DFT results

Calculations on the Se_O defect in ordered Hf0.5Zr0.5O2 (space group P-1, No. 2) (ordered alloy, 2i site coordinated by 1 Hf, 2 Zr and 1 O, mean distance 2.20 Å) with r2SCAN (remark: this charge state isn't settled) yield a QTAIM charge of the Se atom with the defect in the -2 charge state of -1.19 e.